{"compound": "InGaZnO₄ (amorphous, low density, 5.53 g/cm³)", "system": "O atom (of those within 4 Å) whose 1s level changes most at an O vacancy (charge 0)", "method": "r2SCAN with a full core hole", "remark": "such values missed their lab check; a learned potential made the glass; some sites may ionize in a larger cell; some sites include a lasting rearrangement of the glass", "O K-edge onset shift relative to the same atom without the defect, averaged over 16 sites [eV]": -0.26, "change in onset energy of an atom's O K-edge absorption on introducing the defect, lowest of 16 sites [eV]": -1.11, "change in onset energy of an atom's O K-edge absorption on introducing the defect, highest of 16 sites [eV]": 0.66, "1σ scatter of the energy shift of the O K-edge XAS onset over 16 sites [eV]": 0.38, "average defect-induced shift in the oxygen K-edge absorption onset over the 3 sites with 2 Ga and 1 Zn bonded neighbours, each referenced to the same atom without the defect [eV]": -0.22, "shift of the onset of the O K-edge absorption (relative to the same atom without the defect, mean over the 5 sites where it's bonded to 1 In, 1 Ga and 1 Zn) [eV]": -0.19}
{"compound": "glassy Ga₂O₃", "system": "O atom (neighbours Ga at 1.86 Å (which has 5 O), Ga at 1.89 Å (4 O), Ga at 1.91 Å (5 O); 2.31 Å from the defect) at an O vacancy (charge +2; the missing O was bonded to 4 Ga; nearest metals Ga at 1.9 Å, Ga at 2.1 Å, Ga at 2.4 Å, Ga at 2.6 Å and Ga at 3.1 Å)", "method": "r2SCAN with half a core hole", "remark": "such values missed their lab check; a learned potential made the glass", "shift in the O K-edge absorption threshold with respect to the same atom without the defect [eV]": 0.32, "O K-edge XAS centroid shift vs. the same atom in the defect-free structure [eV]": 0.27}
{"compound": "amorphous In-Ga-Zn oxide (In:Ga:Zn = 3:1:1)", "system": "O atom (neighbours Ga at 1.83 Å (which has 4 O), Zn at 1.86 Å (4 O), In at 2.04 Å (5 O); 3.11 Å from the defect) at an O vacancy (charge 0; the missing O was bonded to 1 In and 3 Zn; nearest metals In at 1.2 Å, Zn at 2.0 Å, Zn at 2.4 Å, Zn at 2.8 Å and Zn at 3.3 Å)", "method": "LAK with a full core hole on r2SCAN geometries", "remark": "such values missed their lab check; a learned potential made the glass", "shift in the O K-edge absorption threshold with respect to the same atom without the defect [eV]": -0.31, "O K-edge XAS centroid shift vs. the same atom in the defect-free structure [eV]": 0.19}
{"compound": "In-Ga-Zn oxide (amorphous, 4:2:3 metal atomic ratio)", "system": "O atom (neighbours In at 2.05 Å (which has 4 O), In at 2.07 Å (6 O), In at 2.10 Å (5 O); 2.6 Å from the defect) at an O vacancy (charge 0; the missing O was bonded to 1 In, 1 Ga and 1 Zn; nearest metals Ga at 1.5 Å, Zn at 1.6 Å, In at 2.1 Å, In at 3.2 Å and In at 3.4 Å)", "method": "LAK with a full core hole on r2SCAN geometries", "remark": "such values missed their lab check; a learned potential made the glass", "shift in the O K-edge absorption threshold with respect to the same atom without the defect [eV]": -0.26, "O K-edge XAS centroid shift vs. the same atom in the defect-free structure [eV]": -0.19}
{"compound": "amorphous In-Ga oxide (In:Ga = 3:1)", "system": "O atom (of a hydroxyl; neighbours In at 2.23 Å (which has 6 O), In at 2.25 Å (6 O), In at 2.36 Å (6 O); H at 0.989 Å; 0.99 Å from the defect) at interstitial H (charge +1; as a hydroxyl; nearest metals In at 2.6 Å, In at 2.7 Å, In at 2.8 Å, In at 2.9 Å and In at 3.0 Å)", "method": "r2SCAN with a full core hole", "remark": "such values missed their lab check; a learned potential made the glass; includes a lasting rearrangement of the glass", "shift in the O K-edge absorption threshold with respect to the same atom without the defect [eV]": 1.93, "O K-edge XAS centroid shift vs. the same atom in the defect-free structure [eV]": 1.17}
{"compound": "a-InZnO (In:Zn = 1:3)", "system": "O atom (neighbours Zn at 1.91 Å (which has 3 O), Zn at 2.00 Å (4 O), Zn at 2.01 Å (4 O), In at 2.14 Å (5 O); 3.08 Å from the defect) at an O vacancy (charge +2; the missing O was bonded to 2 In and 2 Zn; nearest metals In at 2.2 Å, Zn at 2.5 Å, Zn at 2.5 Å, In at 2.7 Å and In at 3.2 Å)", "method": "r2SCAN with half a core hole", "remark": "such values missed their lab check; a learned potential made the glass", "shift in the O K-edge absorption threshold with respect to the same atom without the defect [eV]": 0.23, "O K-edge XAS centroid shift vs. the same atom in the defect-free structure [eV]": 0.07}
{"compound": "In-Ga-Zn oxide (amorphous, 5:1:6 metal atomic ratio)", "system": "hydroxyl's O at interstitial H (charge +1)", "method": "LAK with a full core hole on r2SCAN geometries", "remark": "such values missed their lab check; a learned potential made the glass; some sites include a lasting rearrangement of the glass", "O K-edge onset shift relative to the same atom without the defect, averaged over 16 sites [eV]": 1.96, "change in onset energy of an atom's O K-edge absorption on introducing the defect, lowest of 16 sites [eV]": 1.28, "change in onset energy of an atom's O K-edge absorption on introducing the defect, highest of 16 sites [eV]": 2.55, "1σ scatter of the energy shift of the O K-edge XAS onset over 16 sites [eV]": 0.30, "average defect-induced shift in the oxygen K-edge absorption onset over the 8 sites with 2 In and 1 Zn bonded neighbours, each referenced to the same atom without the defect [eV]": 1.96, "average defect-induced shift in the oxygen K-edge absorption onset over the 5 sites with 1 In and 2 Zn bonded neighbours, each referenced to the same atom without the defect [eV]": 1.82}
{"compound": "In-Ga-Zn oxide (amorphous, 2:1:2 metal atomic ratio)", "system": "O atom (neighbours Ga at 1.85 Å (which has 4 O), Ga at 1.93 Å (5 O), In at 2.23 Å (5 O); 2.57 Å from the defect) at an O vacancy (charge 0; the missing O was bonded to 1 In, 1 Ga and 1 Zn; nearest metals Zn at 1.7 Å, In at 1.8 Å, Ga at 2.4 Å, Zn at 2.9 Å and In at 3.2 Å)", "method": "r2SCAN with half a core hole", "remark": "such values missed their lab check; a learned potential made the glass", "shift in the O K-edge absorption threshold with respect to the same atom without the defect [eV]": -0.19, "O K-edge XAS centroid shift vs. the same atom in the defect-free structure [eV]": -0.24}